Computed values

| Formula | Symmetry | System | Functional | Result |
|---|---|---|---|---|
| CaMnSbO7 | P-3 | - | r2SCAN+U+rVV10 | V/N 15 A^3/atom |
| PtGe2 (platinum digermanide) | Cmce | single phosphorus impurity atom | r2SCAN meta-GGA | ΔH_sol(P) 0.22 eV; dissolution energy of phosphorus at saturation 0.90 eV; lattice volume change per dissolved phosphorus atom -2.6 Å³; heat of solution at saturation minus that from the element 0.68 eV |